r2SCAN meta-GGA gives an O atom (neighbours Ga at 1.84 Å (which has 4 O), Ga at 1.88 Å (4 O), Zn at 1.98 Å (4 O); 3.63 Å from the defect) at an O vacancy (charge 0; the missing O was bonded to 2 Ga and 1 Zn; nearest metals Ga at 1.3 Å, Ga at 1.3 Å, Zn at 3.0 Å, Zn at 3.0 Å and Zn at 3.5 Å) in amorphous phase of In-Ga-Zn-O with 1:3:6 cation stoichiometry (remark: such values missed their lab check; a learned potential made the glass; includes a lasting rearrangement of the glass) a nuclear quadrupole coupling constant C_Q of ¹⁷O of 5.70 MHz and an electric field gradient asymmetry parameter of 0.65.